{"compound": "dimerized Si₀.₅Ge₀.₅(100) (2×1) with one Cl adsorbed on every dimer atom", "system": "recoil ejection of SiCl from the surface, Si at z_top − 2.10 Å (z_top = highest atom), SiCl kicked as one unit along the outward normal, bonded to the surface via 2 Si-Si and 1 Si-Ge, A = 1.22 nm², T = 0 K", "method": "DFT-r2SCAN", "remark": "Bader's method divides the host's own bonds unreliably", "Bader charge of the kicked Si (before the kick) [e]": 0.76, "mean Bader charge of the Ge bonded to it (before the kick) [e]": 0.30, "mean Bader charge of the Si bonded to it (before the kick) [e]": 0.23}